r2SCAN's bands and phonons, by Fröhlich's formula predicts that zinc nickel fluoride (ZnNiF6) [R-3, no. 148] has a Fröhlich coupling α of the more strongly coupled carrier, with r2SCAN's phonons of 4.7.